the reaction MoCp(CO)2(NO)* + O* → Mo(cyclo[CCHCHCHCH])(CO)2(NO)* + OH* on Mo(111)
functional: r2SCAN+rVV10//rev-vdW-DF2
remark: this method puts whole depositions too far uphill
reaction energy with each species adsorbed separately: 1.03 eV

methylated amorphous SiO2 (a model of SiOCH), with 2.8 Si-CH3 and 1.4 OH per nm², reaction [C3H8Si]H* + RuO4 → [C3H8Si]ORuO2(OH)* at a full inhibitor layer of (dimethylamino)trimethylsilane (bound by SiMe3(NMe2) + H* → SiC3H9* + C2H7N; 0.7 per nm²), 1.45 nm² cell
functional: HSE06-D3(BJ)//r2SCAN+rVV10
remark: not checked against measurements; one patch of a glass that a learned potential made; the slab may have a lower form
ΔE, separated reactants → adsorbed products: -1.63 eV

dissociation of adsorbed CN into C* and N* on Ru(0001)
functional: r2SCAN+rVV10//rev-vdW-DF2
remark: not checked against measurements
reaction energy with each species adsorbed separately: -1.06 eV

loss of one I atom from adsorbed SiI3OH to the surface, forming SiI2OH* and I*, on Si-terminated Mo3Si(110)
functional: optB88-vdW//rev-vdW-DF2
remark: not checked against measurements
reaction energy with each species adsorbed separately: -0.52 eV

loss of one H atom from adsorbed BH3 to the Ir(111) surface, leaving BH2* and H*
functional: rev-vdW-DF2
remark: not checked against measurements
reaction energy with each species adsorbed separately: 0.00 eV

the reaction CH2C(C)OH* → CHC(C)OH* + H* on Cu(111)
functional: optB88-vdW//rev-vdW-DF2
remark: not checked against measurements
reaction energy with each species adsorbed separately: 0.83 eV

H-covered Si(110) with one adatom bound to each topmost Si, etch step (*Si)(*SiH)2SiF + F2(g) → (*Si)(*SiH)SiF2 + *SiHF (F2 breaking the Si-Si chain bond), 1.25 nm² cell
functional: HSE06-D3(BJ)//r2SCAN+rVV10 with a CCSD(T) cluster correction
remark: not checked against measurements; the molecule's second half may instead land elsewhere or escape
energy of the product state with respect to the non-interacting reactants: -7.11 eV

the reaction CH2CO* → CH2C* + O* on Rh(211)
functional: rev-vdW-DF2
remark: not checked against measurements
reaction energy with each species adsorbed separately: -0.23 eV

bare TiN(100) surface, reaction [C4H9O3P]H* + MoCl5 → [C4H9O3P]MoCl4* + HCl at a full inhibitor layer of butylphosphonic acid (bound by BuPO3H2 → PC4H10O3* + ½ H2; 5.6 per nm²), less one molecule per cell,, 1.78 nm² cell
functional: rev-vdW-DF2//r2SCAN+rVV10
remark: not checked against measurements; other bonds change too
ΔE, separated reactants → adsorbed products: -0.02 eV

β-Si3N4(0001) surface with OH and NH densities of 6.0 and 6.0 nm⁻², respectively, reaction O-H* + butanal → O-(butanal·H)*, 1.50 nm² cell
functional: HSE06-D3(BJ)//r2SCAN+rVV10
remark: not checked against measurements; the slab has a lower form
ΔE, separated reactants → adsorbed products: -0.92 eV

the reaction Al(C2H5)2Cl* → Al(C2H5)Cl* + C2H5* on Al-terminated θ-CuAl2(001)
functional: rev-vdW-DF2
remark: this method puts whole depositions too far uphill
reaction energy with each species adsorbed separately: -0.11 eV

a-Al2O3 (7.2 OH/nm²), reaction Mo(cht)(CO)3 → Mo(cht)(CO)2* + CO (Mo(cht)(CO)3 = tricarbonyl(cycloheptatriene)molybdenum), 1.11 nm² cell
functional: HSE06-D3(BJ)//r2SCAN+rVV10
remark: not checked against measurements; one patch of a glass that a learned potential made; the slab has a lower form
ΔE, separated reactants → adsorbed products: -0.37 eV
energy of the separated products relative to the separated reactants: -0.05 eV
desorption energy E_des of the gas-phase product: 0.32 eV